DFT results

ordered Na0.5Li1.5O (Pn-3m) was studied in PET-OMAD-S (machine-learned potential) (remark: doubtful: the cell and its end members may not have kept one structure), where its mixing enthalpy with respect to Fm-3m Li2O and Fm-3m Na2O equals 140.1 meV per atom.